Computed values

With PBEsol with spin–orbit coupling, we obtain for LaRhSn (space group P-62m) a phonon energy at 50% accumulation of the 77 K electrical resistivity of 11 meV.
With r²SCAN, we obtain for BaAsF5 (space group P-1, triclinic) (at 300 K) a κL along a in a single 100 nm grain of 1.1 W/m·K, a b-axis κph within one 100 nm crystallite of 0.95 W/m·K and a grain-interior phonon thermal conductivity parallel to c at 100 nm grain size of 1.1 W/m·K.